formula, symmetry, case, theory, remark, result
BHI adsorbed on Mo(321), -, -, optB88-vdW//rev-vdW-DF2, the same calculation in rev-vdW-DF2 missed its lab check, "formation energy relative to BH3(g), HI(g) and H2(g) -3.03 eV"
low-density amorphous InGaZnO4 (5.24 g/cm³), -, defects: none, DFT-r2SCAN, such values missed their lab check; a learned potential made the glass, mean size of the quadrupole coupling C_Q of ⁶⁷Zn (highest of 8 quenched samples) 29.5 MHz; scatter (1σ) of the mean size of the quadrupole coupling C_Q of ⁶⁷Zn (over 8 quenched samples) 2.2 MHz; mean size of the quadrupole coupling C_Q of ⁷¹Ga (mean over 8 quenched samples) 15.9 MHz; mean size of the quadrupole coupling C_Q of ⁷¹Ga (lowest of 8 quenched samples) 13.9 MHz; mean size of the quadrupole coupling C_Q of ⁷¹Ga (highest of 8 quenched samples) 17.5 MHz; scatter (1σ) of the mean size of the quadrupole coupling C_Q of ⁷¹Ga (over 8 quenched samples) 1.1 MHz
monoclinic ZrO2 (P21/c) with uncompensated O vacancies on 1.56% of O sites, -, "lattice-matched to the (111) plane of the polar phase at 0% biaxial strain, in its own lowest-energy orientation, Zr32O63 supercell", r2SCAN+rVV10, the monoclinic phase is strongly distorted, mass density 5.733 g/cc; effective polar vibrational mode frequency 293 cm⁻¹
non-crystalline In–Ga–Zn oxide with [In]:[Ga]:[Zn] = 1:1:2, -, "O atom (bonded to 1 In, 1 Ga and 2 Zn; to 2 In and 2 Zn without the defect; 3.16 Å from the defect) at an O vacancy holding one H (charge -1; as H on metal; the missing O was bonded to 1 In and 2 Zn; nearest metals Zn at 1.9 Å, Zn at 2.3 Å, Zn at 2.9 Å, In at 2.9 Å and Zn at 3.3 Å)", DFT-r2SCAN, "not checked against measurements; a learned potential made the glass; it may ionize in a larger cell; metals trap two of the electrons, and in HSE06 such forms are almost never as stable as charge +1; includes a lasting rearrangement of the glass; without the cell's charged background, about 0.2 eV higher per unit of positive charge; with the core hole its sign may differ", O 1s BE shift (initial state only) vs. mean O BE of the defect-free film 0.10 eV; change in the atom's initial-state O 1s binding energy on introducing the defect 0.06 eV
Nb/N co-doped SrHfO3 perovskite (1 Nb replacing Hf and 1 N replacing O per 8 f.u.), -, "lowest-energy configuration found, zero stress, space group P1, pseudocubic axes a ≤ b ≤ c, single-domain response at 0 K and constant strain", DFT (LDA), "not checked against measurements; the cell is polar, so this may be a frozen ferroelectric's response", effective dielectric constant along the a axis over a ±1 MV/cm field range 33.3; field-induced polarization along a at 1 MV/cm 2.86 μC/cm²; a-axis stored energy density U at 1 MV/cm 1.43 J/cm³
"silicon (100) surface (2×1) whose dimers each carry one hydrogen atom and one OH group, with all the groups on the same side of the row", -, "intact adsorbed Zr(NMe2)4, at a coverage of 0.85/nm²", r2SCAN on r2SCAN+rVV10 geometries, "at best metastable, as a reacted form is lower", vacuum-level shift upon adsorption (vs. the adsorbate-free surface) -0.14 eV
gaseous InH(OEt)⁺, -, "singlet, cation of: ethoxohydridoindium", ωB97X-D3(BJ), -, centre-to-ligand In–H distance 1.642 Å; internuclear separation R(In–O) 1.887 Å; hydrogen–indium–oxygen angle 173 deg
CCN adsorbed on Al-terminated θ-CuAl2(001), -, -, rev-vdW-DF2, -, "Bader charge on the adsorbate (net) -2.45 e; adsorbate-induced work function change, one adsorbate per 1.46 nm² 0.26 eV; highest unscaled harmonic adsorbate frequency ω_max 1890 cm⁻¹"
ordinary-density a-SiO2 constructed with a bond-switching algorithm, -, "one CO2 molecule, most favorable site in one cell, center to nearest glass atom 2.85 Å before insertion, shortest contact after insertion 2.87 Å for C–O", rev-vdW-DF2 on r2SCAN+rVV10 geometries, not checked against measurements; the glass is a bond-switching model, "solution energy E_sol (gas-phase reference, negative = bound) -0.37 eV"
cubic InP, F-43m, "antisite P on the In sublattice (P_In), most favourable atomic arrangement for each defect charge", DFT-r2SCAN, -, "relaxation volume in charge state +1 with the Fermi level at the valence band maximum -9.7 Å3; V_rel (q = +1, EF = CBM) 4.0 Å3; biaxial strain coefficient of the formation energy ((001) plane, tensile strain positive) in charge state +1, Fermi energy at the valence-band maximum 38 meV/%; strain sensitivity of the defect formation energy under [110] uniaxial tensile stress, signed minimum over orientations (q = +1, Fermi level at VBM) -3 meV/%; formation energy change per unit tensile strain under [110] uniaxial stress, highest value over orientations, q = +1, EF at the valence band maximum 41 meV/%"
gaseous [Mo(OH)5]2, -, -, r2SCAN-D4//PBE0-D3(BJ), a ground state's spin is unsure, "broken-symmetry singlet–triplet energy difference, E(BS singlet) − E(triplet) 0.1 kJ mol⁻¹"
gas-phase dissociation ZnMe(SMe)⁻ → Zn(SMe)⁻ + CH3, -, -, ωB97M-V//ωB97X-D3(BJ), not checked against measurements; the ion is at best metastable, dissociation energy (T = 0 K) 1.44 eV
(3 NH2 + 1 NH3) per 4 top Al atoms on AlN(0001), -, "reaction N-H* + MoO2(acac)2 → N-MoO(OH)(acac)2* (MoO2(acac)2 = bis(acetylacetonato)dioxomolybdenum), surface cell area 1.00 nm², p = 10 Pa", transition-state theory on r2SCAN+rVV10, "this method missed its lab check on sticking probabilities; a higher saddle may lie on the way; crowded by its periodic images; other bonds change too; the polar slab has an unscreened field; the product can fall back, so it assumes a further step that takes 1 s; with estimated vibrations", "log10 of the net turnover frequency in s⁻¹ at 150 °C, neglecting competing reactions -10.1; log10 of the net turnover frequency in s⁻¹ at 250 °C, neglecting competing reactions -11.5; log10 of the net turnover frequency in s⁻¹ at 350 °C, neglecting competing reactions -12.4; log10 of the net turnover frequency in s⁻¹ at 450 °C, neglecting competing reactions -13.0"
α-GaN, -, "vacancy–Ge complex (v_Ga–Ge_Ga), charge 0, spin 1, about C1 symmetry, nucleus: Ge with 4 N at 1.79 to 1.91 Å, part of the defect, 5.12 Å from the atom with the most spin", PBEsol on HSE06 geometries, -, CQ(⁷³Ge) 34.6 MHz; Voronoi spin population of the atom 0.000 electrons
Pca21 ZrO2(001) capacitor with VO2-terminated SrVO3(001) electrodes under short-circuit boundary conditions, -, "8 cation planes thick, cubic perovskite SrVO3 strained to fit the film, abrupt single-domain model, polarization counted from cubic fluorite", LDA on r2SCAN+rVV10 geometries, the same calculation in r2SCAN+rVV10 missed its lab check; the electrode is strained by up to 6.3%; an electrode reconstructed; sensitive to spin; includes any change in the interface's bonding, n-type Schottky barrier for P away from the electrode relative to P toward it -1.07 eV
reaction NH3* → NH2* + H* on Ru(0001) precovered with 1.3 dmbd per nm², -, "1.59 nm² cell, dmbd: 2,3-dimethylbutadiene", harmonic transition-state theory on r2SCAN+rVV10//rev-vdW-DF2, the same calculation in rev-vdW-DF2 missed its lab check on clean surfaces' barriers; any barrier to entering the layer is left out, "log10 γ (reaction probability per gas-phase collision with the surface, no blocking by the layer, 300 °C) -2.7"
*AlBrCl → *AlBr + *Cl on Al3Ti(110) (Al-terminated), -, -, harmonic transition-state theory on r2SCAN+rVV10//rev-vdW-DF2, the same calculation in rev-vdW-DF2 missed its lab check on barriers, "log10 k_fwd (s⁻¹) at 200 °C 8.1; log10 k_fwd (s⁻¹) at 300 °C 8.9; log10 k_fwd (s⁻¹) at 400 °C 9.5; log10 of the site-normalized backward rate constant in s⁻¹ at unit coverages, 300 °C 12.0"
CH3O* dissociation to CH3* + O* at the (110) surface of tungsten, -, -, optB88-vdW//rev-vdW-DF2, the same calculation in rev-vdW-DF2 missed its lab check, energy barrier for the surface reaction from the adsorbed initial state 1.11 eV
N occupying the oxygen site in amorphous 3:2:1 In-Ga-Zn oxide, -, "at an O site originally bonded to Ga at 1.88 Å, Zn at 2.15 Å, In at 2.17 Å, Ga at 2.25 Å", HSE06 (relaxed in HSE06), "a learned potential made the glass; not checked against measurements, and a related check on crystals missed; one site in one model", effective electron correlation energy (U) 0.05 eV
theta-TaN, P-6m2, "v_Ta-mediated Ge_Ta diffusion, path: the lowest for long-range travel within one plane", DFT-PBEsol, a rival form or path lies close; not checked against measurements, "volume of migration, defined as +∂Em/∂p 3.4 Å3; ∂Em/∂ε_biax in the (001) plane, tensile strain positive -127 meV/%; (∂Em/∂ε)_min over orientations, uniaxial stress along [100], tension positive -73 meV/%; largest (most positive) strain coefficient of the migration energy among orientations, under uniaxial tension along [100] 11 meV/%"
rutile TiO2, P42/mnm, W interstitial defect (W_i), DFT-r2SCAN, this charge state isn't settled, Bader charge on W for defect charge state q = +1 1.92 e; Bader charge on W for defect charge state q = 0 1.76 e
bare Co(0001) slab, -, "C atom (in C8H10O2Ru; bonded to O and Ru, and to 3 Co of the surface; one of 2 alike) of the adsorbed product of the step Ru(dmbd)(CO)3 → Ru(dmbd)(CO)2* + CO* (dmbd = 2,3-dimethylbutadiene), at a coverage of 1.19/nm²", RPBE ΔSCF on r2SCAN+rVV10 geometries, "its lab check passed, but had no case like this; the product may have lower forms", binding energy Eb of the carbon 1s level with respect to the Fermi energy after calibration to one experimental line 285.29 eV
the gas-phase reaction Sb(OEt)3 + H2O → Sb(OH)(OEt)2 + EtOH, -, -, transition-state theory on r2SCAN-D4//PBE0-D3(BJ), not checked against measurements; the barrier from the reactants' complex may be much higher, base-10 logarithm of the per-molecule reaction rate in s⁻¹ at 200 °C and p(co-reactant) = 100 Pa -1.5; base-10 logarithm of the per-molecule reaction rate in s⁻¹ at 300 °C and p(co-reactant) = 100 Pa -1.0; base-10 logarithm of the per-molecule reaction rate in s⁻¹ at 400 °C and p(co-reactant) = 100 Pa -0.6
short-circuited thin-film capacitor of (001)-oriented P4mm PbTiO3 contacted by the SrO planes of two SrRuO3(001) electrodes, -, "17 cation planes thick, ending in TiO2, cubic perovskite SrRuO3 strained to fit the film, abrupt single-domain model, with Sn in place of all the outermost cations at its top interface, polarized toward the top interface", RPBE on r2SCAN+rVV10 geometries, "the same calculation in HSE06 missed its lab check; sensitive to spin; a band edge is near the Fermi level in r2SCAN+rVV10, so carriers may spill into the film", n-type SBH (polarization away from the interface) 1.05 eV; electron injection barrier at the electrode to which the polarization points -0.14 eV; hole barrier height for polarization directed away from the interface 0.59 eV; Φp (P pointing toward the interface) 1.78 eV